Calculated properties

| compound | symmetry | theory | remark | result |
|---|---|---|---|---|
| Li4CuNBr2 | Immm | r2SCAN shifted to the HSE06 gap | - | n(0) 1.97; electronic contribution to the dielectric constant 3.87; real part of the complex refractive index at 589 nm 2.10; zero-frequency electronic birefringence Δn(0) 0.302; birefringence at a wavelength of 589 nm 0.517; photon energy hν at the 1 per micron onset of direct absorption 2.46 eV |
| Cu3Cr(PO4)4 | Pm | r2SCAN+U | - | μ_0M_s 0.12 T |
| CaNiPtO4 | Imma | r2SCAN+U | - | maximum local spin magnetic moment μ_spin within a sphere 1.69 μB; total energy of the lowest non-AM ordering minus that of the lowest AM ordering -6.2 meV per magnetic atom |
| TaPtTe5 | Cmcm | r2SCAN+rVV10 | metallic, and in good metals electrons carry most of the heat | Pugh's ductility index (B/G) 1.98; vl 2.70 km s⁻¹; transverse speed of sound 1.48 km s⁻¹; average elastic wave velocity vm 1.65 km s⁻¹; θ_Debye 162 K; κph,min 0.34 W/m·K |
| Cs3RbPu2Br9 | C2/m | r2SCAN+U | - | formation enthalpy -2.02 eV/atom |
| AuSn3Sb2 | Immm | r2SCAN+rVV10 | - | unscreened Drude plasma energy 7.69 eV; smallest eigenvalue of the unscreened plasma frequency tensor 7.33 eV; lowest volume plasmon energy Ep 13.65 eV; plasmonic FOM (−Re ε/Im ε) at 633 nm 1.3; percentage of solar radiation absorbed by an opaque slab 17 %; daylight transmittance of a 10 nm film 13 % |
| RbGa3Cl8 | C2/m | DFT-r2SCAN | - | r2SCAN band gap without spin-orbit coupling 4.38 eV |
| PdCu14Al | Amm2 | DFT-r2SCAN | - | (ρλ)_max (worst transport axis) 13.9 ×10⁻¹⁶ Ω m² |
| Li3Tl2RhO6 | C2/m | DFT-HSE06 | - | calculated bandgap 1.73 eV |
| GeSiO4 | I-4 | DFT-r2SCAN | - | avg. Bader charge (Ge) 2.60 e; avg. Bader charge (Si) 3.34 e; avg. Bader charge (O) -1.49 e |
| Ba6As2PCl3 | C2/m | r2SCAN+rVV10 | - | calculated smallest direct gap 1.30 eV |
| Ni4IrSn | C2/m | DFT-r2SCAN | - | total magnetic moment per atom 0.00 Bohr magnetons per atom |
| Ti4NbN4 | I4/m | DFT-r2SCAN | - | ratio of absorption cross-section to particle volume for a small sphere suspended in water at wavelengths of 400 to 700 nm 18 μm²/μm³; ratio of absorption cross-section to particle volume for a small sphere suspended in water at wavelengths of 700 to 1350 nm 3.8 μm²/μm³ |
| AlTeI | C2/m | r2SCAN+rVV10 | - | V/N 36.0 A^3/atom |
| NH4Co(HCO2)Cl2 | C2/c | r2SCAN+U+rVV10 | - | avg. Bader charge (N) -1.18 e; avg. Bader charge (H) 0.42 e; avg. Bader charge (Co) 1.35 e; avg. Bader charge (C) 1.69 e; avg. Bader charge (O) -1.28 e; avg. Bader charge (Cl) -0.71 e |
| LaCr2C2 | Fddd | DFT-r2SCAN | - | ratio of absorption cross-section to particle volume for a small sphere suspended in water at wavelengths of 400 to 700 nm 16 μm²/μm³; ratio of absorption cross-section to particle volume for a small sphere suspended in water at wavelengths of 700 to 1350 nm 5.0 μm²/μm³ |